Relaxed structures from a DFT study of P on B's site at the B core of the 90° Shockley partial in BAs (F-43m)

They can include metastable forms and reference structures, such as a clean host or a free molecule. Learned potentials proposed many of the starting structures, and made any amorphous part.

The defect in the dipole's cell (As288B287P), relaxed in r2SCAN:
576
Lattice="16.5858 -16.6472 0.0114 18.557 16.6472 -0.0169 0 0 13.5337" pbc="T T T"
As 17.322 -14.205 0.034
B 19.231 -13.491 0.035
As 13.277 -11.453 0.023
As 19.145 -11.421 0.024
B 15.23 -10.743 0.025
B 21.06 -10.701 0.019
As 9.279 -8.693 0.017
As 15.2 -8.66 0.019
As 21.033 -8.649 0.014
B 11.252 -7.974 0.005
B 17.158 -7.966 0.019
As 17.18 -5.889 0.019
As 22.974 -5.928 0.005
B 24.913 -5.297 0.017
B 7.252 -5.193 0.014
B 13.263 -5.18 0.013
B 19.142 -5.199 0.016
As 24.939 -3.271 0.017
As 30.627 -3.199 0.008
As 7.174 -3.107 0.014
As 13.348 -3.093 0.016
As 19.228 -3.126 0.02
B 26.852 -2.603 0.003
B 3.21 -2.433 0.032
B 15.36 -2.415 0.017
B 21.194 -2.441 0.014
As 21.379 -0.367 0.01
As 15.58 -0.341 0.032
B 23.362 0.288 -0.004
B 0.984 0.356 0.047
B 17.564 0.35 0.02
As 17.797 2.423 0.017
As 29.965 2.369 0.027
As 6.48 2.505 0.021
As 12.078 2.561 0.04
B 19.786 3.114 0.016
B 31.919 3.113 0.02
B 14.012 3.183 0.015
As 14.082 5.233 0.01
As 19.89 5.189 0.012
B 27.835 5.828 0.002
B 16.025 5.907 0.008
B 21.874 5.869 0.012
As 10.251 7.992 -0.009
As 16.054 7.968 0.006
As 21.903 7.954 0.009
B 12.196 8.637 -0.003
B 23.874 8.642 0.007
B 17.995 8.661 0.005
As 12.184 10.671 -0.006
As 17.974 10.732 0.005
As 23.853 10.737 0.006
B 14.098 11.39 -0.002
B 19.912 11.43 0.006
As 19.832 13.505 0.009
B 15.93 14.183 0.01
As 32.272 -0.381 0.054
As 2.977 -0.341 0.079
B 30.257 0.294 0.058
B 6.707 0.408 0.095
B 11.607 0.577 0.302
B 9.972 0.599 1.049
As 10.314 -3.029 1.611
As 9.335 2.561 1.556
As 14.407 -14.218 1.72
B 16.331 -13.499 1.723
As 16.234 -11.428 1.716
As 22.035 -11.386 1.702
B 12.252 -10.79 1.713
B 18.168 -10.726 1.714
As 12.235 -8.679 1.704
As 18.136 -8.655 1.71
As 23.93 -8.635 1.684
B 8.288 -7.978 1.71
B 14.209 -7.972 1.712
B 20.077 -7.956 1.707
B 25.874 -7.994 1.699
As 25.873 -5.966 1.702
As 8.288 -5.853 1.702
As 14.231 -5.878 1.712
As 20.098 -5.891 1.708
B 27.809 -5.325 1.695
B 16.213 -5.194 1.712
B 22.046 -5.21 1.7
B 10.279 -5.143 1.657
As 27.808 -3.305 1.683
As 4.235 -3.111 1.725
As 16.3 -3.114 1.717
As 22.119 -3.143 1.706
B 29.699 -2.568 1.725
B 24.071 -2.483 1.701
B 6.189 -2.374 1.739
B 12.391 -2.356 1.687
B 18.288 -2.425 1.714
As 18.476 -0.35 1.721
As 24.214 -0.398 1.722
B 20.467 0.337 1.716
B 26.199 0.275 1.663
B 33.241 0.345 1.709
B 14.697 0.367 1.731
As 26.735 2.299 1.691
As 14.907 2.442 1.709
As 20.74 2.406 1.707
As 3.632 2.46 1.718
B 28.868 2.968 1.706
B 16.867 3.128 1.708
B 22.778 3.071 1.706
B 5.508 3.204 1.705
B 11.187 3.321 1.694
As 28.826 5.106 1.701
As 16.968 5.199 1.701
As 22.855 5.158 1.701
As 11.209 5.324 1.698
B 24.859 5.819 1.701
B 13.147 5.943 1.697
B 18.93 5.891 1.701
B 7.355 5.982 1.658
As 24.876 7.94 1.697
As 13.162 7.979 1.695
As 18.965 7.966 1.699
B 15.093 8.662 1.695
B 20.924 8.659 1.699
As 15.073 10.716 1.694
As 20.906 10.741 1.699
B 16.995 11.42 1.696
B 22.861 11.449 1.699
As 16.919 13.488 1.697
B 18.83 14.2 1.698
As 18.619 16.291 1.705
As 29.436 -0.544 1.836
As 12.734 -0.285 1.771
B 3.948 0.382 1.779
As 6.008 -0.271 1.891
As 9.859 -0.244 3.066
As 27.149 -0.592 3.234
B 9.4 -2.306 3.298
B 8.343 3.292 3.267
As 8.331 5.313 3.322
As 17.33 -14.201 3.415
B 19.238 -13.484 3.417
As 13.287 -11.45 3.403
As 19.15 -11.416 3.406
B 15.237 -10.74 3.405
B 21.069 -10.707 3.4
As 9.278 -8.695 3.399
As 15.205 -8.66 3.401
As 21.043 -8.647 3.396
B 11.248 -7.964 3.39
B 17.161 -7.964 3.401
B 22.976 -7.956 3.382
As 17.185 -5.889 3.4
As 22.989 -5.907 3.39
As 11.259 -5.846 3.376
B 24.934 -5.257 3.387
B 13.252 -5.165 3.403
B 19.145 -5.196 3.399
B 7.306 -5.12 3.401
As 24.965 -3.21 3.392
As 30.653 -3.217 3.413
As 13.314 -3.069 3.413
As 19.235 -3.124 3.401
As 7.293 -2.981 3.4
B 26.907 -2.596 3.377
B 3.194 -2.434 3.409
B 15.342 -2.408 3.412
B 21.2 -2.437 3.401
As 21.393 -0.365 3.409
As 32.373 -0.373 3.409
As 2.965 -0.341 3.427
As 15.552 -0.334 3.448
B 23.374 0.283 3.445
B 30.429 0.297 3.401
B 0.993 0.358 3.407
B 11.803 0.403 3.446
B 17.552 0.353 3.424
As 23.725 2.347 3.418
As 17.798 2.425 3.401
As 29.997 2.364 3.386
As 12.035 2.489 3.379
As 6.465 2.565 3.405
B 25.817 2.981 3.421
B 13.983 3.147 3.395
B 19.789 3.116 3.396
B 31.937 3.121 3.388
As 25.845 5.106 3.409
As 14.068 5.213 3.388
As 19.894 5.194 3.392
B 27.837 5.827 3.394
B 16.017 5.894 3.391
B 21.88 5.876 3.39
B 10.252 5.98 3.38
As 10.254 8.004 3.386
As 16.049 7.958 3.387
As 21.913 7.966 3.388
B 12.197 8.649 3.386
B 17.992 8.655 3.39
B 23.89 8.664 3.386
As 12.19 10.683 3.386
As 17.972 10.726 3.389
As 23.884 10.776 3.386
B 14.112 11.381 3.396
B 19.908 11.426 3.389
As 19.826 13.501 3.39
B 15.953 14.182 3.392
B 6.921 0.57 3.701
B 8.564 0.565 4.405
As 9.191 2.528 4.935
As 10.295 -3.016 5.045
B 7.368 5.968 5.035
As 14.404 -14.22 5.106
B 16.33 -13.502 5.107
As 16.233 -11.429 5.1
As 22.036 -11.378 5.097
B 12.279 -10.759 5.092
B 18.168 -10.727 5.097
As 12.252 -8.665 5.082
As 18.135 -8.656 5.093
As 23.939 -8.636 5.067
B 8.286 -7.978 5.09
B 14.219 -7.963 5.09
B 20.075 -7.959 5.088
B 25.875 -7.969 5.081
As 8.288 -5.855 5.088
As 14.24 -5.877 5.088
As 20.096 -5.897 5.089
As 25.878 -5.934 5.085
B 27.818 -5.292 5.087
B 16.219 -5.193 5.091
B 22.04 -5.215 5.083
B 10.272 -5.136 5.07
As 27.816 -3.258 5.087
As 22.118 -3.16 5.088
As 4.219 -3.126 5.091
As 16.31 -3.117 5.092
B 24.056 -2.497 5.088
B 29.691 -2.504 5.09
B 6.152 -2.371 5.087
B 12.341 -2.35 5.125
B 18.296 -2.424 5.091
As 24.367 -0.478 5.092
As 29.582 -0.401 5.093
As 18.495 -0.35 5.098
B 20.469 0.342 5.092
B 27.583 0.267 5.085
B 33.278 0.346 5.1
B 3.842 0.377 5.131
As 26.986 2.303 5.085
As 14.892 2.443 5.095
As 20.732 2.413 5.089
As 3.632 2.466 5.098
B 16.863 3.124 5.09
B 22.753 3.09 5.087
B 28.954 3.063 5.085
B 5.515 3.224 5.097
B 11.13 3.187 5.062
As 11.178 5.246 5.063
As 16.966 5.198 5.085
As 22.847 5.171 5.084
As 28.878 5.154 5.08
B 24.846 5.842 5.081
B 13.124 5.906 5.077
B 18.93 5.887 5.084
As 13.15 7.956 5.075
As 18.965 7.963 5.082
As 24.871 7.951 5.078
B 15.089 8.64 5.08
B 20.923 8.654 5.081
As 15.077 10.693 5.08
As 20.903 10.735 5.08
B 16.997 11.415 5.082
B 22.855 11.438 5.077
As 16.929 13.487 5.084
B 18.842 14.2 5.086
As 18.658 16.295 5.097
As 5.791 -0.287 5.176
As 12.514 -0.261 5.239
B 14.587 0.374 5.151
As 8.667 -0.276 6.392
B 9.129 -2.339 6.663
B 23.369 0.283 6.735
B 25.817 2.981 6.748
B 8.342 3.265 6.665
As 8.323 5.295 6.719
B 10.249 5.958 6.75
As 17.329 -14.203 6.803
B 19.237 -13.488 6.797
As 13.286 -11.448 6.789
As 19.15 -11.417 6.789
B 15.236 -10.738 6.791
B 21.065 -10.695 6.781
As 9.279 -8.695 6.781
As 15.203 -8.656 6.786
As 21.04 -8.641 6.779
B 11.253 -7.976 6.77
B 17.16 -7.963 6.785
B 22.975 -7.954 6.761
As 11.273 -5.87 6.751
As 17.182 -5.887 6.785
As 22.989 -5.907 6.771
B 24.934 -5.256 6.781
B 7.253 -5.18 6.778
B 13.264 -5.181 6.779
B 19.144 -5.196 6.781
As 24.965 -3.211 6.782
As 30.65 -3.218 6.769
As 7.184 -3.089 6.77
As 13.349 -3.094 6.777
As 19.232 -3.123 6.784
B 26.907 -2.597 6.796
B 3.212 -2.431 6.799
B 15.362 -2.415 6.783
B 21.198 -2.437 6.776
As 21.388 -0.365 6.776
As 32.368 -0.374 6.786
As 2.988 -0.339 6.843
As 15.588 -0.341 6.793
B 30.425 0.297 6.786
B 1.003 0.358 6.826
B 6.742 0.405 6.842
B 17.57 0.351 6.784
As 23.724 2.348 6.756
As 17.799 2.424 6.782
As 29.997 2.365 6.788
As 6.488 2.496 6.775
As 12.075 2.564 6.787
B 19.788 3.115 6.782
B 31.937 3.123 6.785
B 14.009 3.185 6.777
As 25.845 5.106 6.754
As 14.081 5.234 6.773
As 19.891 5.19 6.778
B 27.836 5.827 6.765
B 16.025 5.907 6.775
B 21.875 5.87 6.777
As 10.252 7.991 6.754
As 16.055 7.966 6.774
As 21.904 7.955 6.775
B 12.195 8.642 6.764
B 23.874 8.645 6.772
B 17.996 8.66 6.774
As 12.188 10.679 6.766
As 17.976 10.73 6.774
As 23.855 10.742 6.77
B 14.11 11.379 6.762
B 19.914 11.43 6.774
As 19.836 13.505 6.779
B 15.95 14.181 6.772
As 27.138 -0.593 6.93
B 11.63 0.577 7.041
B 9.971 0.58 7.686
As 10.309 -3.04 8.344
As 9.34 2.545 8.287
As 23.93 -8.637 8.446
B 10.28 -5.151 8.418
As 29.432 -0.543 8.353
B 5.506 3.204 8.45
B 11.185 3.315 8.448
B 7.356 5.978 8.406
As 14.407 -14.218 8.49
B 16.331 -13.5 8.491
As 16.234 -11.428 8.483
As 22.034 -11.385 8.463
B 12.252 -10.79 8.477
B 18.169 -10.727 8.48
As 12.235 -8.679 8.47
As 18.136 -8.655 8.476
B 8.288 -7.978 8.473
B 14.209 -7.972 8.478
B 20.077 -7.956 8.472
B 25.874 -7.996 8.458
As 25.873 -5.967 8.464
As 8.287 -5.853 8.463
As 14.231 -5.878 8.478
As 20.098 -5.891 8.472
B 27.809 -5.326 8.478
B 16.213 -5.194 8.478
B 22.046 -5.21 8.465
As 27.808 -3.306 8.491
As 4.233 -3.113 8.491
As 16.3 -3.114 8.483
As 22.119 -3.142 8.468
B 29.699 -2.567 8.456
B 24.072 -2.483 8.474
B 6.19 -2.378 8.498
B 12.397 -2.357 8.451
B 18.288 -2.425 8.478
As 18.477 -0.35 8.488
As 24.214 -0.398 8.457
As 12.762 -0.281 8.514
B 20.468 0.337 8.476
B 26.198 0.275 8.506
B 33.241 0.345 8.484
B 3.937 0.381 8.546
B 14.717 0.371 8.494
As 26.735 2.299 8.478
As 14.911 2.446 8.469
As 20.741 2.406 8.473
As 3.629 2.46 8.483
B 28.868 2.968 8.464
B 16.87 3.13 8.474
B 22.778 3.071 8.469
As 28.826 5.106 8.459
As 16.969 5.2 8.468
As 22.855 5.159 8.467
As 11.208 5.32 8.455
B 24.859 5.819 8.463
B 13.147 5.941 8.461
B 18.931 5.892 8.468
As 24.876 7.94 8.46
As 13.161 7.978 8.46
As 18.966 7.966 8.467
B 15.092 8.661 8.464
B 20.925 8.659 8.466
As 15.072 10.716 8.465
As 20.906 10.741 8.467
B 16.994 11.42 8.465
B 22.861 11.448 8.465
As 16.918 13.487 8.466
B 18.83 14.2 8.47
As 18.619 16.291 8.484
As 5.989 -0.283 8.601
As 9.974 -0.331 9.652
B 8.339 3.288 10.006
B 22.967 -7.972 10.145
As 11.259 -5.844 10.141
B 9.398 -2.349 10.057
As 32.276 -0.38 10.141
B 30.262 0.293 10.127
As 29.965 2.368 10.146
As 12.041 2.493 10.131
As 8.324 5.322 10.077
B 10.252 5.975 10.139
As 10.251 8.001 10.148
As 17.322 -14.204 10.186
B 19.232 -13.488 10.184
As 13.278 -11.455 10.169
As 19.145 -11.421 10.172
B 15.231 -10.745 10.171
B 21.065 -10.714 10.164
As 9.278 -8.694 10.163
As 15.201 -8.663 10.168
As 21.036 -8.656 10.161
B 11.247 -7.963 10.157
B 17.158 -7.968 10.167
As 17.182 -5.891 10.167
As 22.974 -5.929 10.155
B 24.913 -5.298 10.151
B 13.252 -5.164 10.17
B 19.143 -5.199 10.164
B 7.306 -5.128 10.166
As 24.939 -3.271 10.157
As 30.628 -3.198 10.174
As 13.314 -3.068 10.179
As 19.231 -3.126 10.166
As 7.284 -2.988 10.159
B 26.853 -2.604 10.169
B 3.191 -2.437 10.178
B 15.343 -2.407 10.179
B 21.196 -2.44 10.164
As 21.383 -0.367 10.177
As 2.952 -0.344 10.2
As 15.554 -0.333 10.217
B 23.366 0.289 10.185
B 0.972 0.356 10.188
B 11.839 0.408 10.204
B 17.553 0.353 10.192
As 17.798 2.425 10.168
As 23.721 2.353 10.186
As 6.445 2.589 10.166
B 25.811 2.999 10.191
B 13.991 3.147 10.16
B 19.788 3.116 10.162
B 31.919 3.112 10.153
As 25.841 5.115 10.173
As 14.07 5.213 10.152
As 19.894 5.193 10.159
B 27.836 5.828 10.156
B 16.018 5.895 10.159
B 21.88 5.876 10.156
As 16.048 7.96 10.156
As 21.912 7.966 10.155
B 12.197 8.641 10.153
B 17.991 8.656 10.158
B 23.89 8.662 10.151
As 12.185 10.673 10.158
As 17.969 10.728 10.158
As 23.882 10.774 10.151
B 14.099 11.392 10.16
B 19.906 11.426 10.158
As 19.821 13.501 10.16
B 15.932 14.184 10.154
As 26.619 -0.59 10.279
B 6.766 0.561 10.403
P 8.577 0.521 11.187
As 9.219 2.695 11.729
As 23.932 -8.643 11.833
B 25.872 -7.984 11.848
B 22.03 -5.232 11.849
B 10.27 -5.139 11.84
As 10.298 -3.016 11.819
B 11.182 3.202 11.834
As 28.873 5.162 11.847
As 11.185 5.266 11.832
B 24.844 5.847 11.848
B 13.136 5.908 11.844
B 7.364 5.962 11.802
As 13.151 7.955 11.842
As 18.964 7.962 11.849
As 24.869 7.952 11.846
B 15.087 8.647 11.847
B 20.923 8.652 11.848
As 15.068 10.706 11.846
As 20.901 10.733 11.846
B 16.989 11.422 11.848
B 22.854 11.432 11.844
As 14.378 -14.223 11.873
B 16.314 -13.511 11.874
As 16.224 -11.436 11.867
As 22.03 -11.377 11.866
B 12.274 -10.758 11.859
B 18.162 -10.734 11.865
As 12.25 -8.664 11.85
As 18.129 -8.662 11.86
B 8.287 -7.982 11.856
B 14.217 -7.964 11.857
B 20.069 -7.967 11.855
As 25.867 -5.955 11.851
As 8.287 -5.859 11.855
As 14.239 -5.877 11.856
As 20.087 -5.905 11.856
B 27.804 -5.306 11.854
B 16.219 -5.194 11.858
As 27.783 -3.275 11.854
As 22.093 -3.176 11.854
As 4.213 -3.134 11.858
As 16.309 -3.118 11.861
B 24.037 -2.567 11.854
B 29.645 -2.501 11.857
B 6.153 -2.386 11.857
B 12.343 -2.35 11.894
B 18.295 -2.425 11.859
As 24.284 -0.544 11.859
As 18.491 -0.35 11.867
As 29.436 -0.416 11.858
B 20.464 0.343 11.86
B 27.507 0.297 11.851
B 33.171 0.339 11.867
B 3.823 0.378 11.903
B 14.584 0.375 11.92
As 26.974 2.335 11.851
As 14.892 2.442 11.864
As 20.729 2.413 11.856
As 3.623 2.466 11.867
B 16.863 3.124 11.857
B 22.747 3.09 11.854
B 28.942 3.076 11.852
B 5.508 3.223 11.871
As 16.966 5.198 11.852
As 22.846 5.172 11.851
B 18.93 5.887 11.851
As 16.912 13.495 11.85
B 18.828 14.2 11.854
As 18.6 16.289 11.865
As 5.761 -0.307 11.965
As 12.505 -0.262 12.016
As 26.608 -0.589 13.418
As 8.645 -0.332 13.408
B 22.966 -7.969 13.53
As 11.272 -5.866 13.524
B 9.136 -2.388 13.463
As 23.72 2.352 13.522
B 25.811 2.999 13.512
B 8.332 3.282 13.477
As 25.84 5.116 13.523
As 8.318 5.315 13.498
B 10.252 5.96 13.525
